At the r2SCAN+rVV10 level, an isolated titanium adatom on Ru(0001) at full hydrogen coverage of the fcc hollows shows a d(ad–H), shortest, most stable site of 2.00 Å, a perpendicular height over the clean surface's highest atom, in the most favorable site of 0.73 Å, a Bader charge q in the most favorable site of 1.32 e and a magnitude of the Hirshfeld atomic spin population N↑ − N↓ of the adatom at the minimum-energy site of 0.00 μB. At the r2SCAN+rVV10 level, Cu/H/Si(100)-(2×1) (single Cu adatom, one H per dimer atom) shows a nearest H neighbor distance in the transition-state geometry of the most favorable hop of 1.83 Å, a height above the topmost atom of the clean surface at the saddle point of the lowest-barrier hop of -0.63 Å, a Bader charge at the saddle point of the lowest-barrier hop of 0.01 e and an adatom local spin magnetic moment, magnitude, by Hirshfeld analysis at the saddle of the minimum-barrier hop of 0.44 μB.